crystal, space group, theory, result
Cs2HgGeSe4, I-42m, r²SCAN, D_calc 5.341 g/cm³; mean nearest-neighbor separation 2.728 angstrom; unit cell dimension a 8.634 angstrom; c-axis length 7.130 angstrom; Cs–neighbour distance averaged over the 14 closest atoms 3.883 angstrom
K₄IBrCl₂F₄, Amm2, HSE, D_calc 2.786 g/cm³; mean nearest-neighbor separation 2.442 angstrom; unit cell dimension a 5.411 angstrom; b-axis length 5.415 angstrom; c-axis length 20.75 angstrom; Br–neighbour distance averaged over the 2 closest atoms 2.238 angstrom
Ag2PbS2Te, Imm2, r²SCAN, D_calc 6.046 g/cm³; mean nearest-neighbor separation 2.585 angstrom; unit cell dimension a 4.401 angstrom; b-axis length 12.68 angstrom; c-axis length 6.048 angstrom; mean bond length between the Pb site and its 2 nearest neighbours 2.530 angstrom
Sc₄OSe₃, Cmmm, r²SCAN, D_calc 4.966 g/cm³; mean nearest-neighbor separation 2.460 angstrom; unit cell dimension a 7.481 angstrom; b-axis length 10.55 angstrom; c-axis length 3.666 angstrom; mean bond length between the O site and its 6 nearest neighbours 2.346 angstrom
Pb₅HgSe₃Te₃, P3m1, HSE, D_calc 8.358 g/cm³; mean nearest-neighbor separation 3.095 angstrom; unit cell dimension a 4.442 angstrom; c-axis length 21.58 angstrom; mean bond length between the Hg site and its 6 nearest neighbours 2.960 angstrom
WAgNi₄, F-43m, r²SCAN, D_calc 12.06 g/cm³; mean nearest-neighbor separation 2.471 angstrom; unit cell dimension a 6.618 angstrom; mean bond length between the Ag site and its 16 nearest neighbours 2.775 angstrom
AlInN₂, P-4m2, r²SCAN, D_calc 5.514 g/cm³; mean nearest-neighbor separation 1.975 angstrom; Al–neighbour distance averaged over the 4 closest atoms 1.920 angstrom; In–neighbour distance averaged over the 4 closest atoms 2.143 angstrom
MoAl, P6₃/mmc, r²SCAN, D_calc 6.625 g/cm³; mean nearest-neighbor separation 2.756 angstrom; unit cell dimension a 2.832 angstrom; c-axis length 8.875 angstrom; mean bond length between the Mo site and its 12 nearest neighbours 2.794 angstrom